First-principles data

theta-aluminum(III) oxide, O vacancy, charge +1, spin 1/2, on the O site with 3 Al at a mean 1.83 Å, about Cs symmetry, nucleus: Al with 5 O at 1.84 to 1.97 Å, 3.43 Å from the atom with the most spin, mean of 2 alike | r²SCAN on HSE06 geometries (remark: this charge is never the stable one) | quadrupole coupling eQVzz/h of ²⁷Al 7.87 MHz | net spin on the atom (in its Voronoi cell) 0.119 electrons
wurtzite AlN (space group P63mc), interstitial C, charge 0, spin 1, about Cs symmetry, nucleus: Al with 4 N at 1.81 to 1.87 Å, 2.81 Å from the atom with the most spin | PBEsol on HSE06 geometries (remark: the ground state is unsure) | quadrupole coupling eQVzz/h of ²⁷Al 6.11 MHz | net spin on the atom (in its Voronoi cell) 0.046 electrons
InGaZnO4 (space group P2/m), Al on Ga's site next to N on O's site, Ga and Zn ordered in rows, charge +2, spin 1/2, on the O site with 2 Ga and 2 Zn at a mean 1.99 Å, about Cs symmetry, nucleus: Al with 4 O at 1.76 to 2.04 Å and 1 N at 1.85 Å, part of the defect, 1.85 Å from the atom with the most spin | DD-PBE0 on HSE06 geometries (remark: the sign means little, as η is near 1) | quadrupole coupling eQVzz/h of ²⁷Al 6.81 MHz
α-quartz SiO2 (space group P3221), Al on Si's site next to interstitial H, charge +1, spin 1/2, about C1 symmetry, nucleus: Al with 4 O at 1.66 to 1.83 Å, part of the defect, 1.76 Å from the atom with the most spin | PBEsol on HSE06 geometries (remark: HSE06, which gave the structure, may spread the hole too far) | quadrupole coupling eQVzz/h of ²⁷Al -13.9 MHz | net spin on the atom (in its Voronoi cell) -0.006 electrons
rutile SnO2 (space group P42/mnm), Al on Sn's site, charge +1, spin 1, about C1 symmetry, nucleus: Al with 6 O at 1.84 to 2.10 Å, part of the defect, 2.09 Å from the atom with the most spin | DD-PBE0 on HSE06 geometries | quadrupole coupling eQVzz/h of ²⁷Al 4.05 MHz | net spin on the atom (in its Voronoi cell) -0.014 electrons
rutile titanium(IV) oxide (space group P42/mnm), vacancy–Al complex (V_O–Al_Ti), charge 0, spin 1/2, about C1 symmetry, nucleus: Al with 5 O at 1.76 to 1.95 Å, part of the defect, 2.87 Å from the atom with the most spin | r²SCAN on HSE06 geometries | quadrupole coupling eQVzz/h of ²⁷Al -8.83 MHz | net spin on the atom (in its Voronoi cell) 0.002 electrons
beta-gallium sesquioxide, O–Al complex (O_i–Al_Ga), charge -1, spin 1/2, on the Ga site with 6 O at a mean 2.00 Å, about C1 symmetry, nucleus: Al with 6 O at 1.81 to 2.02 Å, part of the defect, 3.47 Å from the atom with the most spin | r²SCAN on HSE06 geometries (remark: this charge is never the stable one) | quadrupole coupling eQVzz/h of ²⁷Al -6.02 MHz | net spin on the atom (in its Voronoi cell) 0.001 electrons